Calculated properties

Calculations on intermetallic Sr₄GaBi₄ (P4₂/nmc) with r2SCAN+rVV10 yield an imaginary part of the interband dielectric function at 0.5 eV of 17, an imaginary part of the interband dielectric function at 0.75 eV of 10, an imaginary part of the interband dielectric function at 1 eV of 6.3, an imaginary part of the interband dielectric function at 1.25 eV of 3.8, an imaginary part of the interband dielectric function at 1.5 eV of 4.7 and an imaginary part of the interband dielectric function at 2 eV of 7.2.

Calculations on intermetallic La₃Pt₈Al (R3m) with DFT (r2SCAN) yield an imaginary part of the interband dielectric function at 0.5 eV of 72, an imaginary part of the interband dielectric function at 0.75 eV of 40, an imaginary part of the interband dielectric function at 1 eV of 24, an imaginary part of the interband dielectric function at 1.25 eV of 27, an imaginary part of the interband dielectric function at 1.5 eV of 22 and an imaginary part of the interband dielectric function at 2 eV of 21.

Calculations on intermetallic CaZnGa₄ (Cmcm) with DFT (r2SCAN) yield an imaginary part of the interband dielectric function at 3 eV of 14 and an imaginary part of the interband dielectric function at 5 eV of 4.3.

With DFT (r2SCAN), we obtain for Sc₆AsSe₅ (C2/m) an imaginary part of the interband dielectric function at 3 eV of 3.2 and an imaginary part of the interband dielectric function at 5 eV of 9.0.